Simulation summary

* GaAlS₃ (space group No. 9): r2SCAN net moment 0.00 μB/atom
* V₂AlB₅ (space group No. 166): r2SCAN net moment 0.00 μB/atom
* UTaO5F (space group P-1): r2SCAN net moment 0.00 μB/atom
* NiRhAl₂ (space group No. 225): PBE net moment 0.00 μB/atom
* InTiAsO₆ (space group No. 163): r2SCAN net moment 0.00 μB/atom
* TiPtIn (space group No. 216): r²SCAN+rVV10 net moment 0.33 μB/atom
* Ba₂AcPb (space group No. 225): r²SCAN+rVV10 net moment 0.00 μB/atom
* ScIr₄In₄ (space group No. 166): r2SCAN net moment 0.00 μB/atom
* CoCuGa₃ (space group No. 156): PBE net moment 0.00 μB/atom
* V₃B₅As (space group No. 164): r2SCAN (remark: the magnetic order is undecided) net moment 0.04 μB/atom
* CaAgSi (space group No. 62): r2SCAN net moment 0.00 μB/atom
* Y₂BiO₂ (space group No. 139): r²SCAN+rVV10 net moment 0.00 μB/atom
* chalcopyrite copper aluminum diselenide (space group No. 122): HSE06 net moment 0.00 μB/atom
* SrSbF5 (space group Pbcm): r2SCAN net moment 0.00 μB/atom
* YbUO₄ (space group No. 166): r²SCAN+rVV10 net moment 0.00 μB/atom
* VGa4 (space group Im-3m): r2SCAN net moment 0.17 μB/atom